DFT results

Crystal  Symmetry  System  Functional  Remark  Result
LiAuAl2Se4  I-42m  -  r2SCAN  without LO-TO splitting  maximum zone-center phonon frequency (no LO-TO splitting) 406 1/cm
Pd5Cu4  I4/mmm  -  HSE06  -  average volume per atom 13.8 A^3/atom
Hf5Ga2C3  R-3m  -  r2SCAN  -  lattice parameter a 3.282 Å; unit cell dimension c 49.63 Å; D_calc 11.49 g/cc; mean distance to the closest neighbouring atom 2.390 Å
Ir4P4Se3S  R3  -  PBEsol  -  average volume per atom 15.9 A^3/atom
MgZn3S2Te2  R3m  -  r2SCAN  -  average volume per atom 24.9 A^3/atom
Ta2Rh2In  I4/mmm  -  mBEEF  doubtful: it includes the strain energy of another functional's geometry  E_form -0.46 eV per atom
BaCuAs  I41md  -  r2SCAN  doubtful: the gap is so narrow that the bands may be inverted  electron effective mass 0.10 m₀
Ni2AgSn6  C2/m  under biaxial strain of -0.75% in the (001) plane  r2SCAN  -  first-shell Ni bond distance (max.) 2.826 Å; out-of-plane strain ε⊥ for the (001) orientation 0.779 %
NpAsTe  P4/nmm  uniaxial [001] strain of +1%  HSE06  -  calculated energy gap 0.00 eV
HfMo2CrN4  P-6m2  P-6m2 order with 14% unlike pairs  MGGAC  -  net magnetic moment μ 0.35 μB per atom
Ni3AgCu4  P2/m  -  r2SCAN  doubtful: it includes the strain energy of another functional's geometry  E_form 0.12 eV per atom
CrHfF6  I4/mmm  alternating spin-up and spin-down (001) planes  HSEsol  -  calculated energy gap 3.66 eV